Calculated properties

Q: What does LDA give for AlBiSe (P21/m) (uniaxially strained by -1.2% along [010]) (remark: without LO-TO splitting)?
A: The highest-frequency Γ mode without LO–TO splitting is 391 1/cm.